Compound, Case, Method, Remark, Result
Ru(0001) with a quarter monolayer of atomic oxygen adsorbed at hcp hollows in a (2×2) arrangement, "Zn atom (bonded to 2 C, and to Ru of the surface) of intact adsorbed ZnMe2, adsorption density 0.99 nm⁻²", PBEsol ΔSCF on r²SCAN+rVV10 geometries, "not checked against measurements; at best metastable, as a reacted form is lower", "core-level Zn 2p3/2 binding-energy shift (relative to Zn bonded to 2 C in gaseous ZnMe2, after adding the adsorbate-free surface's work function) -2.12 eV"
"fluorinated ZnO(10-10) surface of wurtzite, 11.9 F per nm²", "surface Zn atom (bonded to 2 O and 2 F, and to Cl of the adsorbate; 2.6 Å below the adsorbate-free surface's top heavy atom) beside intact adsorbed MoO2Cl2, adsorption density 0.75 nm⁻²", HSE06 ΔSCF on r²SCAN+rVV10 geometries, "its lab check passed, but had no case like this; the surface is metastable, as it has a lower form; partly dissociated, with a bond stretched by over 18%; at best metastable, as a reacted form is lower; a bond of the surface opens", XPS chemical shift of Zn 2p3/2 from the substrate component 0.60 eV